crystal; space group; system; theory; remark; maximum zone-center phonon frequency (no LO-TO splitting) [cm⁻¹]
Cu₃Nb; #225; -; DFT (PBEsol); without LO-TO splitting; 240
MgIrNiIn; F-43m; -; DFT (PBEsol); without LO-TO splitting; 293
Mn₈N; #225; -; MACE-MPA-0 (machine-learned potential); without LO-TO splitting; 545
Al₄InPt₅; #123; -; PET-OMAD-S (machine-learned potential); without LO-TO splitting; 364
CMo₃Si; #63; -; PET-OMAD-S (machine-learned potential); without LO-TO splitting; 722
BaCl₃Rb; #127; -; DFT (PBEsol); without LO-TO splitting; 220
Nb2NiBi; P21/m; -; DFT (PBEsol); without LO-TO splitting; 232
Cd₆InSb; #139; -; SevenNet-0 (machine-learned potential); without LO-TO splitting; 119
AsIn₇Sb₆; #119; -; PET-OMAD-S (machine-learned potential); without LO-TO splitting; 193
Ca₃GeO₅; #140; -; DFT (PBEsol); without LO-TO splitting; 825
Cu₂GaMn; #216; -; MACE-MPA-0 (machine-learned potential); without LO-TO splitting; 201
Ga₄SSe₂Te; #156; -; SevenNet-l3i5+D3(BJ) (machine-learned potential); without LO-TO splitting; 285
AlIrLi₂; #139; -; PET-OMat-S (machine-learned potential); without LO-TO splitting; 468
BaCdNaSb; #129; -; DFT (PBEsol); without LO-TO splitting; 142
thortveitite (Sc2Si2O7); C2/m; -; DFT (PBEsol); without LO-TO splitting; 1136
tetragonal TlS; I4/mcm; -; BLYP; without LO-TO splitting; 263
Ti3Mo3CN5; P3m1; -; PET-OMat-S (machine-learned potential); without LO-TO splitting; 672
AgAl₃Mn₂; #123; -; DFT (PBEsol); without LO-TO splitting; 347
Ag₂Cu₅; #166; -; SevenNet-l3i5 (machine-learned potential); without LO-TO splitting; 263
Al₃As₂CuSe₂; #115; -; PET-OMat-S (machine-learned potential); without LO-TO splitting; 386
AgCsF₆Pt; #149; -; PET-MAD-S 1.6 (machine-learned potential); without LO-TO splitting; 585
Cd₃Te₄Zn; #221; -; DFT (PBEsol); without LO-TO splitting; 137
K2ScTlI6; R3; -; PET-MAD-S 1.6+D3(BJ) (machine-learned potential); without LO-TO splitting; 214
CSe₂; #136; -; rVV10; without LO-TO splitting; 1230
PdPt6; C2/m; -; PET-OMat-S (machine-learned potential); without LO-TO splitting; 191
Al₂CoCu₂; #44; -; PET-OMat-S (machine-learned potential); without LO-TO splitting; 355
AlInS₃; #194; under biaxial strain of -2% in the (101̄0) plane; DFT (PBEsol); without LO-TO splitting; 445
GeHfO₄; #38; -; MACE-MPA-0 (machine-learned potential); without LO-TO splitting; 905
C₂₈H₁₆S₂; #14; at 4.5 gigapascals; HSE06+D3(BJ); without LO-TO splitting; 3345
C₁₈H₁₀Cl₂N₂O₄; #14; -; r²SCAN+D3(BJ); without LO-TO splitting; 3224
F₆MoPb; #148; -; CHGNet 0.3.0 (machine-learned potential); without LO-TO splitting; 527
AuHf₈Ru₃; #123; -; HSE06 hybrid DFT; without LO-TO splitting; 190